With r²SCAN, we obtain for tetragonal Hf$_3$Pd$_{12}$Au intermetallic (P4/mmm, #123) a nearest-neighbour Hf–Pd distance of 2.73 Å, a nearest-neighbour spacing d(Pd–Pd) of 2.80 Å and a nearest-neighbour Pd–Au distance of 2.81 Å.